Simulation summary

crystal; space group; functional; result
Ba₃Mn₃O₇; Cc; HSE06; calculated minimum direct band gap 2.54 eV
CrMoF₇; P1̄; r2SCAN+U; calculated minimum direct band gap 1.96 eV
Ge2ON2; C2/m; HSE06; "calculated minimum direct band gap 2.58 eV; calculated band gap with SOC 2.39 eV"
MgV₂S₃; P6₃/mmc; HSE06; calculated minimum direct band gap 3.11 eV
Zn₂WO₅; P2₁/c; r²SCAN; calculated minimum direct band gap 2.87 eV
Zn₃SnO₅; Pmma; r2SCAN+rVV10; calculated minimum direct band gap 1.25 eV
BeSc3C2F3; P63mc; HSE06; calculated minimum direct band gap 1.83 eV
LaNbS₃; Pnma; HSE06; calculated minimum direct band gap 0.51 eV
SrV₃NSe₄; Pmmn; r²SCAN; calculated minimum direct band gap 0.44 eV
Ge2N; P21/c; r²SCAN; calculated minimum direct band gap 1.98 eV
BaCa₂MnPHF₄; R3m; r²SCAN; calculated minimum direct band gap 1.82 eV
K2Na4PI3; P-3m1; HSE06; calculated minimum direct band gap 1.07 eV
LaYIrO5; C2/m; HSE06; "calculated minimum direct band gap 1.36 eV; calculated density 7.38 g/cc"
BaMn₂Te₂S; Pmmn; HSE06; "calculated minimum direct band gap 2.96 eV; calculated band gap with SOC 2.85 eV"
Mn₆UO₁₂; P1̄; HSE06; calculated minimum direct band gap 2.59 eV
MnGaAlTe₃Se; P1; HSE06; calculated minimum direct band gap 2.38 eV
Co(CO₃)F; C2/c; r2SCAN+U+rVV10; calculated minimum direct band gap 0.96 eV
RbPaN₂; R3̄m; HSE06; calculated minimum direct band gap 3.31 eV
TaVO₃F₄; Pm; HSE06; calculated minimum direct band gap 3.38 eV
Y₂Ni₂O₅; P2/m; r2SCAN+U; calculated minimum direct band gap 3.16 eV
Ir2WO6; P42/mnm; HSEsol; "calculated minimum direct band gap 0.66 eV; calculated band gap with SOC 0.45 eV; calculated density 11.52 g/cc; formation energy with respect to competing phases 72 meV/atom"
MoBr₃ (molybdenum tribromide); P6̄2m; r2SCAN+rVV10; calculated minimum direct band gap 1.91 eV
Cr₂Se₂S; P2₁/m; HSE06; calculated minimum direct band gap 1.45 eV
Mg4(BH4)(BO3)2F; P2; HSE06; calculated minimum direct band gap 6.69 eV